{"compound": "hydroxylated wurtzite ZnO(0001) surface with 5.6 OH per nm² in bridge sites", "system": "Sn atom (in C6H18N3Sn; bonded to 3 N, and to 2 O of the surface) of the adsorbed product of the step O-H* + Sn(NMe2)4 → O-Sn(NMe2)3* + HNMe2, coverage 0.92 per nm²", "method": "PBEsol ΔSCF on r²SCAN+rVV10 geometries", "remark": "its lab check passed, but had no case like this; the slab has an unscreened polarization field; the slab's own field lowers the top's lines by roughly 0.2 eV against the substrate's; its calibration, in a metal, may not carry over; the product may have lower forms", "core-level Sn 3d5/2 binding energy (from the vacuum level of the adsorbate-free surface, calibrated to one measured line) [eV]": 489.05}
{"compound": "CO2 on Ru(0001)", "method": "rev-vdW-DF2", "remark": "this method missed its lab check", "adsorption energy (negative if bound) [eV]": -0.50, "formation energy (against H2O(g), CH4(g) and H2(g)) [eV]": 1.48}
{"compound": "F–Sb pair (neutral atoms, isolated)", "system": "lowest electronic state found, relative to the separate atoms", "method": "scalar-relativistic r²SCAN", "remark": "not checked against measurements", "interaction energy (0.2 Å apart) [eV]": 8429.5, "interaction energy (0.25 Å apart) [eV]": 5188.8, "interaction energy (0.3 Å apart) [eV]": 3413.5, "interaction energy (0.35 Å apart) [eV]": 2377.5, "interaction energy (0.4 Å apart) [eV]": 1712.7, "interaction energy (0.45 Å apart) [eV]": 1246.4}
{"compound": "α-Al2O3", "system": "Mg dopant on an Al site adjacent to H at an interstitial site, charge +1, spin 1/2, about C1 symmetry, nucleus: H with 1 O at 0.99 Å, part of the defect, 2.35 Å from the atom with the most spin", "method": "DFT-HSE06", "remark": "this charge is never the stable one", "isotropic ¹H hyperfine coupling a [MHz]": 0.25, "axial ¹H hyperfine coupling b (A∥ = a + 2b) [MHz]": 4.62, "net spin on the atom (in its Voronoi cell) [electrons]": 0.000}
{"compound": "interstitial fluorine in amorphous InGaZnO4 quenched at 3 K/ps", "system": "at a site where it rests at charge -1 as a fluoride ion, with F bonded to Zn at 2.01 Å, In at 2.10 Å, Zn at 2.44 Å, Fermi level at the conduction band minimum, against ½F2", "method": "HISS", "remark": "a learned potential made the glass; not checked against measurements; one site in one model", "formation energy (charge -1) [eV]": -3.90}
{"compound": "amorphous In-Ga-Zn-O (In:Ga:Zn = 1:2:1)", "system": "Zn atom (bonded to 4 O; 3.41 Å from the defect) at interstitial H (charge -1; as H on metal; nearest metals Zn at 1.5 Å, Ga at 2.1 Å, In at 3.3 Å, Zn at 3.4 Å and Ga at 3.5 Å)", "method": "HSE06 on r²SCAN geometries", "remark": "such values missed their lab check; a learned potential made the glass; usually not the lowest form at this charge; includes a lasting rearrangement of the glass", "quadrupole coupling C_Q of ⁶⁷Zn [MHz]": 28.5}
{"compound": "an intermediate of the gas-phase ligand exchange Ta(CH3)3Cl2 + BH3 → TaH(CH3)3Cl + BH2Cl", "system": "singlet, with both the old and the new bonds", "method": "PBE0-D3(BJ)//ωB97X-D3(BJ)", "remark": "not checked against measurements", "enthalpy at 298 K relative to the separated reactants [kJ/mol]": -89.1}
{"compound": "AB-type thermal ALD process (A = RhCl3, B = SiH3N(CH3)2) for RhSi on Si-terminated RhSi(011) in the MnP structure (lattice constants b < a < c)", "system": "doses: 10 Pa for 2 s then 100 Pa for 10 s, with 5 s purges", "method": "a mean-field microkinetic model on rev-vdW-DF2 (worse than guessing on published processes)", "remark": "this model missed its lab check; growth from the precursor alone may be false; some by-products' volatility is assumed; saturation is unsure, as dense layers rebuild the surface; by-products leave only because the model's crowding weakens their binding; unlimited, CVD-like growth from an endless supply of gas, with solid C favoured; growth may be false, as a reactant would probably just condense", "net Rh growth per cycle (400 °C) [atoms/nm²]": 25000, "net Si growth per cycle (400 °C) [atoms/nm²]": 33000}